Simulation summary

With DFT (LDA), we obtain for Fe2PrSi2 (I4/mmm) (compare: elements) (remark: 4f moments left out) a maximum atomic moment m_max within the LDA of 0.00 μB.